DFT results

At the HSE06+D3 level, a sheet of monoclinic Mo<sub>2</sub>S<sub>2</sub>SeTe (C2/m) (N = 2 layers) shows a calculated smallest direct gap of 1.872 eV. At the HISS level, the (11-20) surface of MgZn4S4Te (R3m) (5.9 Å film) shows a calculated smallest direct gap of 3.440 eV. At the hybrid DFT (HSE06) level, monoclinic YCuSTe(010) (P2<sub>1</sub>/c) (thickness t = 7.4 Å) shows a calculated smallest direct gap of 1.562 eV. At the hybrid DFT (HSE06) level, trigonal CsNaCd<sub>2</sub>Sb<sub>2</sub>(11-20) (P-3m1) (thickness t = 9.7 Å) shows a calculated smallest direct gap of 1.144 eV. According to hybrid DFT (HSE06), the (001) surface of YAgSe2 (P212121) (20.4 Å film) has a calculated smallest direct gap of 2.127 eV. According to HSE06+D3, a sheet of monoclinic ScBi<sub>2</sub>SbTe<sub>6</sub> (Pm) (N = 2 layers) has a calculated smallest direct gap of 1.228 eV. At the r2SCAN+D3(BJ)+SOC level, monoclinic SrTeF<sub>6</sub>(100) (C2/m) (thickness t = 8.9 Å) shows a calculated smallest direct gap of 5.487 eV. According to hybrid DFT (HSE06), tetragonal GeSc<sub>2</sub>Te<sub>4</sub>(100) (I-4m2) (thickness t = 5.8 Å) has a calculated smallest direct gap of 1.663 eV.